{"compound": "Au4 Ba1 Pt1", "space_group": "Cmmm", "method": "HSE12s", "volume [A^3/atom]": 21.6}